Calculated properties

Calculations on Sc₃SiB₅ (space group R32) (compare: mixture) with GGA-PBEsol yield a PBEsol equilibrium volume of 10.83 Å3/atom and a PBEsol formation energy of -0.816 eV/atom. Calculations on HfSeS (space group P2₁/m) with r2SCAN+rVV10 yield a net magnetic moment μ of 0.0 μB/atom. With GGA-PBEsol, we obtain for intermetallic La₆CuCd₂ (space group P6̄2m) a compression modulus of 41 GPa. Calculations on the zinc zirconium tungsten oxide ZnZr₂WO₈ (space group P1̄) with r²SCAN yield a G-modulus of 69 GPa and a modulus of elasticity in tension of 183 GPa.